crystal	symmetry	case	functional	remark	result
Cu8 Sb1	I4/mmm	(100) surface plane, 7.8 Å thick film	HSE	doubtful	workfunction 4.22 eV
N1 Ni6 Zn2	Fm-3m	(111) surface plane, 8.3 Å thick film	PBEsol+DMFT	-	largest long-lived d-shell local moment in the paramagnetic state 0.164 μB; largest unscreened (instantaneous) d-shell local moment 1.033 μB; quasiparticle mass enhancement 1.655
Hf1 Se8 Sn1 Ta2	P2/m	two-dimensional (2D) nanosheet, thickness 1 layer	HSE06+D3(BJ)	doubtful: it includes the strain energy of another functional's geometry	enthalpy of formation -0.73 eV atom⁻¹
Ge2 Ta1 Ti1 V2	P4mm	Zr incorporated on the Ta sublattice (Zr<sub>Ta</sub>), 1/4 substitution	GGA-PBEsol	-	substitutional energy -0.81 eV
A15 Mo<sub>3</sub>Sn	Pm-3n	Pb incorporated on the Sn sublattice (Pb<sub>Sn</sub>), 1/8 substitution	r²SCAN	-	substitutional energy 1.44 eV
As1 N2 S2 Y6	C2/m	-	GGA-PBEsol	-	lowest Γ-point phonon frequency excluding acoustic modes (imaginary reported as negative) 110.8 cm⁻¹
ordered Hf<sub>0.5</sub>Zr<sub>0.5</sub>Ga<sub>3</sub>	P4/mmm	neutral missing Ga atom (v<sub>Ga</sub>) (next to 8 Ga and 4 Hf), supercell size: 32 atoms	HSE	-	density of states within about 0.4 eV of the Fermi energy 0.302 states/eV per atom
CoPdNi2	P-6m2	(11-20) surface, 7.7 Å film	r²SCAN	-	workfunction 4.45 eV
Fr1 Li1 Mg1 Te2	I-4m2	(100) surface plane, 6.9 Å thick film	HISS	doubtful: the cells may differ in a second way, such as a distortion that only some of them made, so their differences needn't come from the stated change	calculated bandgap energy 2.13 eV
Co2 Fe1 Ni4 Pt1	Pmmm	neutral missing Ni atom (v<sub>Ni</sub>) (next to 4 Co, 4 Fe and 4 Ni), supercell size: 32 atoms	AM05	-	density of states within about 0.4 eV of the Fermi energy 1.224 states/eV per atom; spin polarisation near the Fermi level -56.49 %; total spin moment per cell 36.04 μB; largest local magnetic moment (spin contribution) 2.699 μB
CsKLiAlH6	F-43m	-	SevenNet-0+D3(BJ) (machine-learned potential)	-	G<sub>Hill</sub> 15.35 GPa; aggregate Young's modulus Y (VRH) 37.09 GPa; largest normal-mode wavenumber at the simulation cell's Brillouin-zone center 1555 cm⁻¹; Poisson's ratio (Voigt–Reuss–Hill average) 0.208; longitudinal acoustic velocity (polycrystalline average) 3.859 km/s; v<sub>t</sub> (polycrystal) 2.344 km/s
Ga2 Ir3 La3	Cmcm	(010) surface plane, 11.8 Å thick film	HSE12s	-	workfunction 2.91 eV